CH3CH(CH3)OH* decomposition to CH3CH(CH3)O* + H* over Rh(111) in the presence of coadsorbed ethylcyclopentadienyl (EtCp) at 1.9 nm⁻², in-plane cell area 1.57 nm² / harmonic transition-state theory on r²SCAN+rVV10//rev-vdW-DF2 (remark: the same calculation in rev-vdW-DF2 missed its lab check on clean surfaces' barriers; the slab's lower magnetic state isn't used; may be too fast, as any rise to the separated fragments isn't counted) / log10 of the forward rate constant in s⁻¹ at 200 °C: 7.5 / log10 of the forward rate constant in s⁻¹ at 300 °C: 8.4 / log10 of the forward rate constant in s⁻¹ at 400 °C: 9.0